Q: What does r2SCAN+rVV10 give for a free-standing (100) film of 6 cation layers cut from monoclinic (P21/c) ZrO2 (with 3 H2O taken up on each face per 28 Å² cell) (remark: not checked against measurements)?
A: The average charge from Bader analysis for surface H2O not attached to any cation is 0.00 e.

Q: What does r2SCAN+rVV10 give for a free-standing (100) slab of monoclinic (P21/c) Hf0.5Zr0.5O2 with 6 cation layers (hafnium and zirconium occupying alternate planes, 4 H2O added to each face of the 27 Å² cell) (remark: not checked against measurements; some molecules are loosely bound and turn easily; sensitive to the arrangement of H)?
A: The mean Bader charge of H2O bound to no cations (at the face with the lower vacuum level) is 0.00 e.

Task: estimate the r2SCAN+rVV10 result for an isolated slab with 6 metal-atom layers built from bulk ferroelectric Pca21 HfO2 in the (001) orientation (c as the polar axis, each termination takes up 3 H2O per cell of area 26 Å², terminations named for their as-cleaved polarity) (remark: not checked against measurements; the film left that phase as it relaxed, and what it became depends on the search).
Answer: mean Bader charge of H2O bound to no cations (at the polarization's positive face) 0.00 e